Task: estimate the vdW-DF3-opt2 result for C$_{6}$H$_{6}$N$_{2}$O$_{4}$S [Cc].
Answer: calculated energy gap 2.76 eV

Task: estimate the rSCAN result for CaCu$_{3}$Ge$_{3}$O$_{12}$Si [R-3].
Answer: calculated energy gap 1.79 eV